1. Ag4CuIn (space group Amm2), (010) surface, 8.8 Å film: HSE06 (remark: doubtful: it includes the strain energy of another functional's geometry) surface energy γ 0.82 J/m^2
2. (1 1 0)-oriented Ga$_{2}$InSb$_{3}$ surface (space group #36), 8.6 Å slab: HSE06 surface energy γ 0.41 J/m^2
3. Zr3Cr2N5 (space group C2/m), (100) surface, 13.1 Å film: r²SCAN surface energy γ 1.81 J/m^2
4. (0 0 1)-oriented CaCoF$_{4}$ surface (space group #88), 10.9 Å slab: r²SCAN surface energy γ 0.65 J/m^2
5. (1 1 0)-oriented BPSi$_{2}$ surface (space group #122), 12.3 Å slab: r2SCAN+D4 surface energy γ 2.06 J/m^2
6. BaCa3Ge2 (space group Pmc21), (110) surface, 4.3 Å film: HSE12+SOC (remark: doubtful: it includes the strain energy of another functional's geometry) surface energy γ 0.66 J/m^2
7. (0 0 1)-oriented FePTe surface (space group #14), 5.5 Å slab: PBEsol surface energy γ 0.98 J/m^2
8. (1 0 0)-oriented As$_{2}$Ir$_{2}$Sr surface (space group #139), 8.1 Å slab: PET-OMat-S (machine-learned potential) surface energy γ 0.77 J/m^2
9. (11$\bar{2}$0)-oriented Ca$_{2}$Si$_{2}$SrZn$_{2}$ surface (space group #166), 6.3 Å slab: PBEsol surface energy γ 0.95 J/m^2
10. (1 1 0)-oriented Co$_{4}$MnPd surface (space group #10), 4.4 Å slab: LDA+SOC (remark: doubtful: it includes the strain energy of another functional's geometry) surface energy γ 2.67 J/m^2
11. (1 1 0)-oriented MoPt$_{5}$V$_{4}$ surface (space group #123), 5.7 Å slab: r²SCAN surface energy γ 2.82 J/m^2
12. SrScIn (space group P4/nmm), (100) surface, 4.9 Å film: LDA (remark: doubtful: it includes the strain energy of another functional's geometry) surface energy γ 0.97 J/m^2
13. (11$\bar{2}$0)-oriented AsOYZn surface (space group #166), 3.9 Å slab: HSE06 surface energy γ 0.76 J/m^2
14. (1 1 0)-oriented HfNbSnTi surface (space group #99), 12.3 Å slab: r²SCAN surface energy γ 1.63 J/m^2
15. CoCu3Sn6 (space group P21/c), (001) surface, 18.2 Å film: r²SCAN surface energy γ 0.78 J/m^2
16. (11$\bar{2}$0)-oriented Al$_{2}$Cu$_{3}$Hf$_{2}$Ni surface (space group #156), 10.4 Å slab: GAM (remark: doubtful: it includes the strain energy of another functional's geometry) surface energy γ 2.23 J/m^2
17. Mg2Sc6N (space group Fm-3m), (111) surface, 15.7 Å film: MACE-MPA-0 (machine-learned potential) surface energy γ 1.07 J/m^2
18. (11$\bar{2}$0)-oriented Cs$_{3}$F$_{6}$Ga surface (space group #148), 10.1 Å slab: PET-MAD-S 1.6 (machine-learned potential) (remark: doubtful: the cells may differ in a second way, such as a distortion that only some of them made, so their differences needn't come from the stated change) surface energy γ 0.33 J/m^2
19. (1 0 0)-oriented AgBaMg$_{2}$Si surface (space group #107), 6.8 Å slab: HSEsol (remark: doubtful: it includes the strain energy of another functional's geometry) surface energy γ 0.92 J/m^2
20. (1 1 0)-oriented AuBa$_{2}$Cu surface (space group #225), 5.5 Å slab: r²SCAN surface energy γ 0.42 J/m^2
21. (0 0 1)-oriented Lu$_{2}$O$_{5}$Ti surface (space group #63), 5.1 Å slab: PBEsol surface energy γ 1.52 J/m^2
22. (10$\bar{1}$1)-oriented FePt$_{4}$ surface (space group #166), 9.4 Å slab: MS-PBEl (remark: doubtful: it includes the strain energy of another functional's geometry) surface energy γ 2.09 J/m^2
23. (0 1 0)-oriented P$_{3}$Tc surface (space group #62), 7.7 Å slab: r²SCAN surface energy γ 1.60 J/m^2
24. (1 0 0)-oriented CuFeSb surface (space group #129), 9.6 Å slab: HSE06 (remark: doubtful: it includes the strain energy of another functional's geometry) surface energy γ 0.98 J/m^2